orthorhombic BaRh₅SnGe₂ (space group Cmcm, orthorhombic) by r2SCAN -> net magnetization 0.00 μ_B/atom
Lu7Ir2Te2 (space group Imm2) by PBE -> net magnetization 0.00 μ_B/atom
orthorhombic KAg₂TaSe₄ (space group Ama2, orthorhombic) by r2SCAN+rVV10 -> net magnetization 0.00 μ_B/atom
tetragonal YNi₂Ga₂ (space group I4/mmm, tetragonal) by r2SCAN -> net magnetization 0.00 μ_B/atom
beta-TeI (space group C2/m, monoclinic) by r2SCAN+rVV10 -> net magnetization 0.00 μ_B/atom
LiSrSb (space group F-43m) by r2SCAN -> net magnetization 0.00 μ_B/atom
Li3V4O8 (space group C2/m) by r2SCAN+U -> net magnetization 0.00 μ_B/atom
orthorhombic ZnSiTe₃ (space group C222, orthorhombic) by vdW-DF3-opt2 -> net magnetization 0.00 μ_B/atom